Simulation summary

SnTiCaSrO6 (Pmm2, orthorhombic) by r²SCAN → minimum optical phonon frequency ω_min at the Γ point (imaginary modes negative) -99.56 cm⁻¹
SnPb4Se5 (I4/mmm, tetragonal) by LAK → theoretical band gap 0.51 eV
ordered W0.5Mo0.5Se3 (P4/mmm, tetragonal) by BLYP → theoretical band gap 0.00 eV
ordered W0.5Mo0.5S2, sheet by PBEsol → ionisation energy 5.86 eV